Task: estimate the PET-MAD-S 1.6 (machine-learned potential) result for In3AlGaN2Sb3(010) [Cm] (8.0 Å film).
Answer: surface energy 0.3 J/m2

Q: What does PBEsol give for the (111) surface of vacancy-ordered double perovskite Cs2SnBr6 [Fm-3m] (6.2 Å film)?
A: The surface energy is 0.1 J/m2.